Calculated properties

According to DFT (LDA), a Janus monolayer of SnS-type SnGeSe₂ with the GeSe half above and the SnSe half below (zigzag polar variant, lattice held at that of the polar form) (remark: not checked against measurements) has a relative energy E_rel with the polar configuration as reference of 29.10 meV per 4-atom cell.